| Crystal | Symmetry | Case | expt. | Method | Remark | Result |
|---|---|---|---|---|---|---|
| weberite-type Na₂NiCrF₇ | - | neutral Ni-on-Cr antisite defect, 44-atom cell | - | r2SCAN+rVV10 | not the ground state; doubtful: the moment doesn't fit the electron count, so bands are partly filled on this k-mesh | theoretical largest Eg near the Fermi energy 2.828 eV; theoretical E_gap (HOMO-LUMO) 0.000 eV |
| ordered Sn₀.₅Ge₀.₅O₂ | No. 109 | Sb dopant on a Ge site, 16.7% Sb | - | HSE06 | - | theoretical largest Eg near the Fermi energy 2.390 eV; theoretical E_gap (HOMO-LUMO) 0.000 eV |
| 21R-SiC | - | Na dopant on a Si site (site 6 of 7), 3.57% Na | undoped SiC (21R, R3m): band gap 2.86 eV (4.2 K, indirect, exciton gap (exciton binding energy not added)) | HSE06 | doubtful | theoretical largest Eg near the Fermi energy 1.118 eV |
| monoclinic Ga2S3 | Cc | Sb substituting for S (site 1 of 3), 1 in 24 | undoped Ga2S3 (Cc): band gap 3.2 eV | HSE06 | - | theoretical largest Eg near the Fermi energy 1.207 eV; theoretical E_gap (HOMO-LUMO) 1.077 eV; total magnetic moment per cell 1 μ_B; maximum site-projected spin moment 0.336 μ_B |
| ZnSe | No. 160 | neutral Se monovacancy (site 4 of 4), 32-atom cell | undoped ZnSe (zincblende, F-43m): band gap 2.67 eV | HSE06 | - | theoretical largest Eg near the Fermi energy 2.289 eV; theoretical E_gap (HOMO-LUMO) 2.289 eV |
| RbInW₂O₈ | No. 164 | P dopant on an O site (1-fold site), 4.17% P | - | HSE06 | - | theoretical largest Eg near the Fermi energy 2.323 eV; theoretical E_gap (HOMO-LUMO) 1.033 eV; total magnetic moment per cell 1 μ_B; maximum site-projected spin moment 0.343 μ_B |
| Ag₂B₂SSe₃ | No. 5 | - | - | HSE06 | - | theoretical largest Eg near the Fermi energy 2.595 eV; theoretical E_gap (HOMO-LUMO) 2.595 eV |
| TiC₂O₆ | No. 14 | - | - | DD-RSH-CAM | - | theoretical largest Eg near the Fermi energy 5.457 eV; theoretical E_gap (HOMO-LUMO) 5.457 eV |